Compound	Case	Functional	Remark	Direct non-radiative multiphonon capture cross-section for electrons at 300 K, defect initially in charge state +1 [cm²]
4H-silicon carbide	vanadium on the Si site neighboring an interstitial H atom, on the quasi-cubic site of Si, net spin 1 μB at charge +1 and 2 μB at charge 0	r²SCAN + one-dimensional multiphonon theory with HSE06 coupling	from an extrapolated curve; other routes probably dominate; such values missed their lab check badly, and real capture can be far faster	7.9e-20